Calculated properties

At the r2SCAN meta-GGA level, monoclinic Zr10In3Li2N15 [C2] shows a formation energy of -1.35 eV per atom. At the HSE06 hybrid DFT level, orthorhombic magnesium silicon nitride (MgSiN2) [Pmc2_1] shows a least vertical distance from the electrons' band to the next, near its edge, in HSE06, up to 5 eV of 1.79 eV. According to r2SCAN meta-GGA, orthorhombic Y3Ge2Sb [Pmmn] has a bulk modulus of 73 GPa. According to r2SCAN meta-GGA, monoclinic Nb3Th2CuO12 [C2/c] has a bulk modulus of 107 GPa.